{"compound": "CsAgBiCl6", "space_group": "C2", "method": "SevenNet-0 (machine-learned potential)", "lowest optical-branch frequency at the BZ center (negative for an imaginary mode) [1/cm]": 27.78}
{"compound": "EuRhAl4Si2", "space_group": "P4/mmm", "method": "r2SCAN", "mean density of states in a window of roughly ±0.4 eV centred on EF [states/eV per atom]": 0.468, "spin polarisation in the vicinity of the Fermi level [%]": 53.90, "largest atomic spin magnetic moment [μB]": 6.456}
{"compound": "V2RhPd2(101) surface", "space_group": "I4/mmm", "system": "8.0 Å thick film", "method": "vdW-DF-cx", "workfunction [eV]": 4.14}
{"compound": "AgZnGaSe3", "space_group": "Cm", "system": "neutral Se antisite on the Ag site (SeAg), 36-atom supercell, elemental reference states", "method": "SevenNet-l3i5 (machine-learned potential)", "ΔEf [eV]": 1.06}
{"compound": "W2VSnS8", "space_group": "Imm2", "method": "HSEsol", "mean density of states in a window of roughly ±0.4 eV centred on EF [states/eV per atom]": 0.137, "spin polarisation in the vicinity of the Fermi level [%]": 36.59, "largest atomic spin magnetic moment [μB]": 1.275}
{"compound": "SrHOI", "space_group": "P63mc", "system": "neutral H vacancy, 32-atom cell", "method": "DD-RSH-CAM", "calculated energy separation between the highest filled and lowest empty states [eV]": 4.172, "net spin magnetisation per cell [μB]": 1, "largest atomic spin magnetic moment [μB]": 0.942}
{"compound": "BaPbHf2O6", "space_group": "Imm2", "method": "r2SCAN", "remark": "doubtful", "orientationally averaged effective hole mass (harmonic average) [mₑ]": 1.142}
{"compound": "clinopyroxene NaFeGe2O6", "system": "neutral vacant Fe site (VFe), 40-atom supercell, elemental reference states", "method": "r²SCAN+rVV10", "remark": "not the ground state; doubtful: it includes the strain energy of another functional's geometry", "ΔEf [eV]": 7.29}
{"compound": "A15 V3Pd", "system": "Zn substitutional on vanadium (Zn_V), doped with 4.17% zinc", "method": "HSE06", "mean density of states in a window of roughly ±0.4 eV centred on EF [states/eV per atom]": 0.765}
{"compound": "TiS (titanium monosulphide)", "space_group": "P63/mmc", "system": "F substitutional on S (FS), sublattice concentration 1/18", "method": "HISS", "mean density of states in a window of roughly ±0.4 eV centred on EF [states/eV per atom]": 0.362}
{"compound": "CaLaCo4", "space_group": "F-43m", "system": "neutral Co antisite on the Ca site (CoCa), 24 atoms/cell", "method": "r2SCAN", "mean density of states in a window of roughly ±0.4 eV centred on EF [states/eV per atom]": 0.809, "spin polarisation in the vicinity of the Fermi level [%]": -60.93, "net spin magnetisation per cell [μB]": 22.3, "largest atomic spin magnetic moment [μB]": 1.767}
{"compound": "MnNiS4", "system": "P substituting for S (next to 1 Mn and 2 Ni) in a sheet, 1 in 24", "method": "PBEsol", "remark": "doubtful", "workfunction [eV]": 5.59}